Formula  Space group  Method  Result
CaNi2GeAs  I4mm  r2SCAN meta-GGA  mean Bader basin volume (Ca) 13.1 Å³; mean Bader basin volume (Ni) 14.0 Å³; mean Bader basin volume (Ge) 19.1 Å³; mean Bader basin volume (As) 21.3 Å³
Rb2TlAs  P2_1/m  r²SCAN+rVV10  mean Bader basin volume (Rb) 32.5 Å³; mean Bader basin volume (Tl) 43.9 Å³; mean Bader basin volume (As) 45.5 Å³
Sc2Pd3Si5  Ibam  r2SCAN meta-GGA  mean Bader basin volume (Sc) 11.9 Å³; mean Bader basin volume (Pd) 20.4 Å³; mean Bader basin volume (Si) 15.1 Å³
CsPHSe3  C2/m  r²SCAN+rVV10  mean Bader basin volume (Cs) 37.8 Å³; mean Bader basin volume (P) 14.8 Å³; mean Bader basin volume (H) 4.8 Å³; mean Bader basin volume (Se) 35.3 Å³
ordered Mg0.5Zn0.5  Pmma  r2SCAN meta-GGA  mean Bader basin volume (Mg) 6.6 Å³; mean Bader basin volume (Zn) 28.0 Å³
CsCuPaS4  P21/m  r²SCAN+rVV10  mean Bader basin volume (Cs) 35.2 Å³; mean Bader basin volume (Cu) 12.1 Å³; mean Bader basin volume (Pa) 18.2 Å³; mean Bader basin volume (S) 25.8 Å³
Tl3At2Br  Immm  r²SCAN+rVV10  mean Bader basin volume (Tl) 33.9 Å³; mean Bader basin volume (At) 52.9 Å³; mean Bader basin volume (Br) 40.0 Å³
SrSeO3  P2_1/c  r2SCAN meta-GGA  mean Bader basin volume (Sr) 16.9 Å³; mean Bader basin volume (Se) 15.4 Å³; mean Bader basin volume (O) 15.9 Å³